[optB88-vdW//rev-vdW-DF2] reaction Ir(EtCp)(chd)(g) + 39/4 O2(g) → Ir(s) + C6H6(g) + 7 CO2(g) + 11/2 H2O(g), chd: 1,3-cyclohexadiene (remark: this method missed its lab check, putting depositions too far uphill): electronic reaction energy ΔE_r = -41.32 eV, Gibbs reaction energy at 200 °C, all gases at 1 bar each = -42.90 eV, Gibbs reaction energy at 300 °C, all gases at 1 bar each = -43.26 eV, Gibbs reaction energy at 400 °C, all gases at 1 bar each = -43.64 eV
[r2SCAN+rVV10//rev-vdW-DF2] the reaction Ni(EtCp)2(g) + 37 O3(g) → Ni(s) + 14 CO2(g) + 37 O2(g) + 9 H2O(g) (remark: this method missed its lab check, putting depositions too far uphill): electronic reaction energy ΔE_r = -142.77 eV, Gibbs reaction energy at 200 °C, all gases at 1 bar each = -157.20 eV, Gibbs reaction energy at 300 °C, all gases at 1 bar each = -160.34 eV, Gibbs reaction energy at 400 °C, all gases at 1 bar each = -163.40 eV
[rev-vdW-DF2] net deposition reaction 5TiF4(g) + 24SiH2Cl2(g) = Ti5Si3(s) + 5SiF4(g) + 16SiHCl3(g) + 16H2(g) (remark: this method missed its lab check, putting depositions too far uphill): electronic reaction energy ΔE_r = -4.60 eV, Gibbs reaction energy at 200 °C, all gases at 1 bar each = -7.14 eV, Gibbs reaction energy at 300 °C, all gases at 1 bar each = -7.56 eV, Gibbs reaction energy at 400 °C, all gases at 1 bar each = -8.04 eV
[optB88-vdW//rev-vdW-DF2] reaction Hf(CH3O)(MeCp)2(CH3)(g) + SiH2Cl2(g) → HfSi(s) + 2 cyclo[C(CH2)CHCHCHCH](g) + HCHO(g) + H2(g) + CH4(g) + 2 HCl(g) (remark: this method missed its lab check, putting depositions too far uphill): electronic reaction energy ΔE_r = 6.78 eV, Gibbs reaction energy at 200 °C, all gases at 1 bar each = 3.02 eV, Gibbs reaction energy at 300 °C, all gases at 1 bar each = 2.34 eV, Gibbs reaction energy at 400 °C, all gases at 1 bar each = 1.66 eV